DFT results

At the r2SCAN+rVV10 level, a vacuum-separated HfO2 (101) slab containing 8 cation planes and constructed from the non-centrosymmetric orthorhombic structure (space group Pca2_1) (c as the polar axis, H⁺ adsorbed on the negative surface and O exchanged for N on the positive surface, 1 of each per cell of area 36 Å²) (remark: not checked against measurements) shows a percent change in the distance between cation planes 1 and 2 with respect to the bulk (counting from the positively polarized surface) of -7.0 %, a percent change in the distance between cation planes 2 and 3 with respect to the bulk (counting from the positively polarized surface) of -0.1 %, a percent change in the distance between cation planes 3 and 4 with respect to the bulk (counting from the positively polarized surface) of 1.3 %, a percent change in the distance between cation planes 4 and 5 with respect to the bulk (counting from the positively polarized surface) of 0.4 %, a percent change in the distance between cation planes 5 and 6 with respect to the bulk (counting from the positively polarized surface) of -1.6 % and a percent change in the distance between cation planes 6 and 7 with respect to the bulk (counting from the positively polarized surface) of 5.4 %. According to r2SCAN+rVV10, a vacuum-separated ZrO2 (111) slab containing 3 cation planes and constructed from the non-centrosymmetric orthorhombic structure (space group Pca2_1) (Ps along c, 1 × (F⁻ adsorbed on the + face, F replacing O on the − face) per cell of area 46 Å²) (remark: not checked against measurements) has a percent change in the distance between cation planes 1 and 2 with respect to the bulk (counting from the positively polarized surface) of 0.3 % and a percent change in the distance between cation planes 2 and 3 with respect to the bulk (counting from the positively polarized surface) of -0.5 %. According to r2SCAN+rVV10, a free-standing (010) film of 2 cation layers cut from polar orthorhombic (Pca21) Hf0.5Zr0.5O2 (polar axis c, Hf and Zr in alternate planes, with 2 H2O taken up on each face per 27 Å² cell) (remark: not checked against measurements) has an expansion (+) or contraction (−) of the 1–2 cation layer spacing relative to bulk (numbering starts at the outermost layer, both faces averaged) of -1.3 %.